## AuBe5-type ZrNi5 in F-43m
PBE results
a-axis lattice constant: 6.704 angstrom
experiment: a = 6.702 Å (C15b)

## tetragonal ordered W0.5Mo0.5O3 in P4mm, tetragonal, N at the O position (next to 1 W), dopant: N, 8.33%
LDA results
net magnetic moment of the simulation cell (spin only): 1.075 Bohr magnetons
largest local spin magnetic moment μ_spin: 0.488 Bohr magnetons

## monoclinic WHfO5 in Pm, monoclinic, N at the O position (site 4 of 5), dopant: N, 10%
optB88-vdW results
remark: doubtful
electronic DOS in a window of about ±0.4 eV centered on the Fermi energy: 0.203 states/eV per atom

## orthorhombic Ni4CoY in Cmmm, orthorhombic
PBEsol results
V/N: 13.1 A^3/atom

## rhombohedral CrBr3, sheet, 2-layer-thick film
LAK results
largest local spin magnetic moment μ_spin: 3.032 Bohr magnetons

## monoclinic ordered Mg0.4Zn0.6O in Cm, monoclinic, Au at the Mg position (site 2 of 2), dopant: Au, 16.7%
r²SCAN results
net magnetic moment of the simulation cell (spin only): 1 Bohr magnetons
largest local spin magnetic moment μ_spin: 0.353 Bohr magnetons

## rhombohedral InScO3 in R32, rhombohedral
MACE-MPA-0 (machine-learned potential) results
elastic stiffness coefficient c44: 68.10 GPa
Poisson's ratio (Hill): 0.313
longitudinal acoustic velocity (polycrystalline average): 6.789 km/s
transverse elastic wave velocity in the polycrystal: 3.544 km/s
θ_D from the mean sound velocity: 506.7 K

## AlScO3 in P3m1
vdW-DF results
calculated E_g (direct): 3.821 eV

## hcp Cd(0001) surface, 7.9 Å thick layer
PBEsol results
avg. NN distance r_NN: 2.992 angstrom
film thickness (nucleus to nucleus): 5.456 angstrom
shortest interatomic distance d_min: 2.992 angstrom

## trigonal SnTiSe4 in P-3m1, trigonal, neutral Ti antisite on the Sn site, 24-atom simulation cell, with respect to the elemental phases
PBE+D3(BJ) results
ΔE_f: -1.86 eV

## cubic ordered GaSb0.75As0.25 in P-43m, cubic
LDA results
V/N: 26.3 A^3/atom

## corundum-type Ti2O3 in R-3c, rhombohedral
PW91 results
remark: doubtful
electronic DOS in a window of about ±0.2 eV centered on the Fermi energy: 0.415 states/eV per atom

## beta-H2NiO2, Fe at the Ni position, on 1 of 9 sublattice sites
LDA+U results
net magnetic moment of the simulation cell (spin only): 20 Bohr magnetons
largest local spin magnetic moment μ_spin: 3.659 Bohr magnetons

## 2H-AgCoO2 in P63/mmc, (11-20) surface, 7.1 Å film
HSE06 results
conduction band minimum below the vacuum level: 3.89 eV

## rhombohedral ZnSiN2(11-20) surface in R3m, rhombohedral, 6.2 Å thick layer
PBE results
calculated E_g (direct): 1.449 eV

## trigonal WTaS2Se2 in P3m1, trigonal, Bi at the Ta position (next to 3 S and 3 Se), on 1 of 6 sublattice sites
PBE+D3(BJ) results
a-axis lattice constant: 3.326 angstrom
unit-cell parameter c: 24.83 angstrom
average distance from the impurity site to the 6 nearest atoms: 2.785 angstrom
atomic volume change ΔΩ/Ω_0: 2.584 %

## orthorhombic Ru3YB2 in Cmmm, orthorhombic, Sr at the Y position, -1.6% biaxial strain in the (10-10) plane, 1/6 doping
LDA results
a-axis lattice constant: 5.332 angstrom
unit cell dimension b: 9.581 angstrom
unit-cell parameter c: 2.925 angstrom
average distance from the impurity site to the 20 nearest atoms: 3.106 angstrom
atomic volume change ΔΩ/Ω_0: 0.553 %

## monoclinic ordered Sn0.75Ge0.25O2 in P2/m, monoclinic, Bi at the Sn position (site 2 of 2), on 1 of 6 sublattice sites
PBEsol results
a-axis lattice constant: 4.704 angstrom
unit cell dimension b: 3.187 angstrom
unit-cell parameter c: 9.507 angstrom
average distance from the impurity site to the 6 nearest atoms: 2.178 angstrom
atomic volume change ΔΩ/Ω_0: 3.277 %

## orthorhombic Sn2Au in Pbca, orthorhombic, Ga at the Sn position (site 1 of 2), on 1 of 16 sublattice sites
PBE results
remark: doubtful: it includes the strain energy of another functional's geometry
substitution energy: 0.05 eV

## tetragonal Zr2Si in I4/mcm, tetragonal, Ta at the Zr position, dopant: Ta, 6.25%
PBEsol results
a-axis lattice constant: 6.526 angstrom
unit-cell parameter c: 5.253 angstrom
average distance from the impurity site to the 15 nearest atoms: 3.149 angstrom
atomic volume change ΔΩ/Ω_0: -1.252 %

## orthorhombic Sn2Mn3V2Ta in Amm2, orthorhombic
PET-OMat-S (machine-learned potential) results
K_0: 99 GPa

## PdSn in Pnma, (001) surface, 9.4 Å film
PBEsol results
E_surf: 1.17 J m-2

## trigonal PtSnSSe3 in P3m1, trigonal, neutral Sn antisite on the Pt site, 24-atom simulation cell, with respect to the elemental phases
PBE+D3(BJ) results
ΔE_f: -0.04 eV

## cubic SnRbCsI6 in F-43m, cubic
PBEsol results
enthalpy of formation: -1.10 eV/atom

## rock-salt RbF(001) surface in Fm-3m, cubic, 8.4 Å thick layer
PBEsol results
conduction band minimum below the vacuum level: 0.79 eV

## orthorhombic Na6Cl5I in Cmmm, orthorhombic, neutral vacancy on the Na sublattice (site 1 of 4), 24-atom simulation cell, with respect to the elemental phases
SCAN results
remark: doubtful: it includes the strain energy of another functional's geometry
ΔE_f: 4.37 eV

## monoclinic ordered Sb2S1.5Te1.5 in Cm, monoclinic
LDA results
remark: doubtful: it includes the strain energy of another functional's geometry
enthalpy of formation: -0.18 eV/atom

## rhombohedral GaLuO3(11-20) surface in R3c, rhombohedral, 10.8 Å thick layer
r2SCAN+D3(BJ) results
ionization potential (IP): 6.86 eV

## orthorhombic In3P2As(100) surface in Imm2, orthorhombic, 8.3 Å thick layer
LDA results
calculated E_g (direct): 1.091 eV

## tetragonal Rb5H4Cl(001) surface in I4/mmm, tetragonal, 9.3 Å thick layer
PBE results
film thickness (nucleus to nucleus): 6.677 angstrom
shortest interatomic distance d_min: 2.851 angstrom

## Mg2ZnO3 in Immm, (010) surface, 8.6 Å film
HSE06 results
ionization potential (IP): 5.94 eV

## trigonal K2GeF6 in P-3, trigonal, neutral vacancy on the F sublattice, periodic cell with 27 atoms
HSE03 results
calculated largest E_g near the Fermi energy: 4.152 eV
calculated gap between the highest occupied and lowest unoccupied levels: 2.118 eV
net magnetic moment of the simulation cell (spin only): 1 Bohr magnetons
largest local spin magnetic moment μ_spin: 0.355 Bohr magnetons